Computed values

Crystal & Space group & Case & Method & Charge-state transition level (+/-) referenced to the VBM [eV] & Charge-state transition level (+/-) under the CBM [eV] \\
\hline
CaSi(BO3)2 & R-3, #148 & substitutional F on the O site & DFT-HSE06 & 5.69 & 2.16 \\